Task: estimate the r2SCAN meta-GGA result for monoclinic Sr2Hf3O8 [C2/m, No. 12].
Answer: maximum phonon wavenumber 671 cm^-1, centroid of the phonon DOS 325 cm^-1, Debye characteristic temperature from the first moment of the phonon spectrum 624 K, width of the largest phonon bandgap 0 cm^-1, zero-point energy (ZPE) 60.5 meV atom⁻¹ and specific heat at constant volume at 298 K 0.306 J/(g K)

Task: estimate the r2SCAN meta-GGA result for LuYO2(O2) [Cm].
Answer: maximum phonon wavenumber 909 cm^-1, centroid of the phonon DOS 344 cm^-1, Debye characteristic temperature from the first moment of the phonon spectrum 659 K, width of the largest phonon bandgap 300 cm^-1, zero-point energy (ZPE) 63.9 meV atom⁻¹ and specific heat at constant volume at 298 K 0.358 J/(g K)

Q: What does r²SCAN+U give for monoclinic La2CoHfO6 [P2_1/c, No. 14]?
A: The maximum phonon wavenumber is 692 cm^-1, the centroid of the phonon DOS is 293 cm^-1, the Debye characteristic temperature from the first moment of the phonon spectrum is 561 K, the width of the largest phonon bandgap is 58 cm^-1, the zero-point energy (ZPE) is 54.4 meV atom⁻¹ and the specific heat at constant volume at 298 K is 0.337 J/(g K).

Task: estimate the r2SCAN meta-GGA result for rhombohedral CaRuF6 [R-3, No. 148].
Answer: maximum phonon wavenumber 676 cm^-1, highest LO phonon frequency at Γ 676 cm^-1, centroid of the phonon DOS 277 cm^-1, Debye characteristic temperature from the first moment of the phonon spectrum 531 K, width of the largest phonon bandgap 110 cm^-1 and zero-point energy (ZPE) 51.4 meV atom⁻¹

Task: estimate the r2SCAN meta-GGA result for Ba2ZnGe2OS6 [P-421m].
Answer: maximum phonon wavenumber 700 cm^-1, highest LO phonon frequency at Γ 700 cm^-1, centroid of the phonon DOS 217 cm^-1, Debye characteristic temperature from the first moment of the phonon spectrum 416 K, width of the largest phonon bandgap 197 cm^-1 and zero-point energy (ZPE) 40.4 meV atom⁻¹

Task: estimate the r²SCAN+U result for MgCr2O4 [Fd-3m].
Answer: maximum phonon wavenumber 716 cm^-1, highest LO phonon frequency at Γ 716 cm^-1, centroid of the phonon DOS 423 cm^-1, Debye characteristic temperature from the first moment of the phonon spectrum 811 K, width of the largest phonon bandgap 42 cm^-1 and zero-point energy (ZPE) 78.7 meV atom⁻¹

Task: estimate the r2SCAN meta-GGA result for BiIn2SbO8 [Cmmm].
Answer: maximum phonon wavenumber 758 cm^-1, highest LO phonon frequency at Γ 738 cm^-1, centroid of the phonon DOS 353 cm^-1, Debye characteristic temperature from the first moment of the phonon spectrum 676 K, width of the largest phonon bandgap 37 cm^-1 and zero-point energy (ZPE) 65.6 meV atom⁻¹

Task: estimate the r²SCAN+rVV10 result for tetragonal AgAlSnSe4 [I-4, No. 82].
Answer: maximum phonon wavenumber 382 cm^-1, highest LO phonon frequency at Γ 382 cm^-1, centroid of the phonon DOS 157 cm^-1, Debye characteristic temperature from the first moment of the phonon spectrum 302 K, width of the largest phonon bandgap 47 cm^-1 and zero-point energy (ZPE) 29.3 meV atom⁻¹

Q: What does r²SCAN+rVV10 give for orthorhombic Na4BaCl6 [Cmcm, No. 63]?
A: The maximum phonon wavenumber is 271 cm^-1, the highest LO phonon frequency at Γ is 271 cm^-1, the centroid of the phonon DOS is 144 cm^-1, the Debye characteristic temperature from the first moment of the phonon spectrum is 276 K, the width of the largest phonon bandgap is 0 cm^-1 and the zero-point energy (ZPE) is 26.8 meV atom⁻¹.

Q: What does r²SCAN+U give for monoclinic MnO(SeO4) [C2/c, No. 15]?
A: The maximum phonon wavenumber is 912 cm^-1, the centroid of the phonon DOS is 423 cm^-1, the Debye characteristic temperature from the first moment of the phonon spectrum is 811 K, the width of the largest phonon bandgap is 0 cm^-1, the zero-point energy (ZPE) is 78.7 meV atom⁻¹ and the specific heat at constant volume at 298 K is 0.575 J/(g K).

Q: What does r2SCAN meta-GGA give for triclinic CuSbO3F [P-1, No. 2]?
A: The maximum phonon wavenumber is 856 cm^-1, the highest LO phonon frequency at Γ is 856 cm^-1, the centroid of the phonon DOS is 354 cm^-1, the Debye characteristic temperature from the first moment of the phonon spectrum is 679 K, the width of the largest phonon bandgap is 41 cm^-1 and the zero-point energy (ZPE) is 65.8 meV atom⁻¹.

Q: What does r²SCAN+rVV10 give for tetragonal InAlSe2 [I4/mcm, No. 140]?
A: The maximum phonon wavenumber is 443 cm^-1, the centroid of the phonon DOS is 168 cm^-1, the Debye characteristic temperature from the first moment of the phonon spectrum is 323 K, the width of the largest phonon bandgap is 88 cm^-1, the zero-point energy (ZPE) is 31.3 meV atom⁻¹ and the specific heat at constant volume at 298 K is 0.308 J/(g K).